Crystal; System; Functional; Remark; Short lattice constant of the pseudocubic cell [angstrom]; Second-longest pseudocubic lattice parameter [angstrom]; Longest edge of the pseudocubic cell [angstrom]
antipolar Pbca phase of HfO2 with Lu substituted on 12.5% of the cation sites and 3.12% of the O sites vacant for charge compensation; zero stress, one Hf28Lu4O62 special quasirandom structure (SQS); GGA-PBEsol; not checked against measurements; 5.028; 5.094; 5.230
Ti-doped orthorhombic Pbcn Hf0.5Zr0.5O2 with 3.12% of cation sites doped; zero stress, one Zr16Hf15TiO64 special quasirandom structure (SQS); r2SCAN+rVV10; not checked against measurements; 4.942; 5.194; 5.683
P42/nmc Hf0.5Zr0.5O2 containing 6.25 cation% Ge and non-compensating O vacancies on 3.12% of the O sublattice; zero stress, one Hf15Zr15Ge2O62 special quasirandom structure (SQS); r2SCAN+rVV10; not checked against measurements; 5.067; 5.068; 5.179
Ti-doped orthorhombic Pbcn Hf0.5Zr0.5O2 with 6.25% of cation sites doped; zero stress, one Hf15Zr15Ti2O64 special quasirandom structure (SQS); GGA-PBEsol; not checked against measurements; 4.924; 5.175; 5.674
P21/c HfO2 with 6.25% of the cations replaced by Ni, charge-balanced by O vacancies at 3.12% site concentration; zero stress, one Hf30Ni2O62 special quasirandom structure (SQS); r2SCAN+rVV10; not checked against measurements; 5.098; 5.157; 5.269
antipolar orthorhombic (Pbca) Hf0.5Zr0.5O2 with Al on 12.5% of the cation sites and compensating vacancies on 3.12% of the O sites; stress-free, one quasi-random Hf14Zr14Al4O62 cell; r2SCAN+rVV10; not checked against measurements; 4.980; 5.034; 5.179
P42/nmc HfO2 containing 6.25 cation% Si and non-compensating O vacancies on 1.56% of the O sublattice; zero stress, one Hf30Si2O63 special quasirandom structure (SQS); r2SCAN+rVV10; "not checked against measurements; the tetragonal cell is distorted, and is tetragonal only on average"; 5.023; 5.038; 5.177
antipolar Pbca phase of Hf0.5Zr0.5O2 with Sc substituted on 6.25% of the cation sites and 1.56% of the O sites vacant for charge compensation; epitaxially strained to the (001) plane of the polar phase at +2% biaxial strain, in its own lowest-energy orientation, single Hf15Zr15Sc2O63 SQS; LDA; not checked against measurements; 4.892; 5.096; 5.291
P21/c HfO2 with 3.12% of the cations replaced by Ba, charge-balanced by O vacancies at 1.56% site concentration; zero stress, one Hf31BaO63 special quasirandom structure (SQS); r²SCAN; not checked against measurements; 5.116; 5.212; 5.300
polar orthorhombic (Pca21) HfO2; clamped to the polar phase's (101) plane at -2% biaxial strain, in its own lowest orientation; LDA; not checked against measurements; 4.878; 4.989; 5.182
Si-doped monoclinic ZrO2 (P21/c) with 3.12% of cation sites substituted; zero stress, one Zr31SiO64 special quasirandom structure (SQS); r²SCAN; not checked against measurements; 5.147; 5.185; 5.361
gallium-doped Hf0.5Zr0.5O2 in the polar Pca2_1 phase, Ga on 6.25% of cation sites with compensating V_O on 1.56% of O sites; epitaxially strained to the (111) plane of the polar phase at 0% biaxial strain, in its own lowest-energy orientation, single Hf15Zr15Ga2O63 SQS; LDA; not checked against measurements; 4.987; 5.006; 5.185